Formula & Symmetry & Method & Remark & Energy of formation [eV/atom] \\
\hline
cubic antiperovskite Ca$_{3}$SnO & - & LDA & - & -1.87 \\
BaIr2Sb2 & I4/mmm & r2SCAN & - & -0.56 \\
tetragonal Zr$_{2}$AgCu & P4/mmm & AM05 & - & -0.06 \\
orthorhombic TaAu & Pmma & HSE06 & doubtful: it includes the strain energy of another functional's geometry & 0.02 \\